Calculated properties

Compound; Symmetry; Functional; WAlSe₄–WGaSe₄ mixing energy (C2/m endmembers as reference) [meV/atom]
W₂AlGaSe₈; Cm; SG4; 1.145